First-principles data

With rev-vdW-DF2, we obtain for SiBr₂(CH₃)₂/Mo(110) a smallest bond length between Br of the adsorbate and Mo of the surface of 2.79 angstrom, a longest intra-adsorbate C-Si bond length of 1.86 angstrom and a d(Si–Br) in the adsorbate of 2.29 angstrom.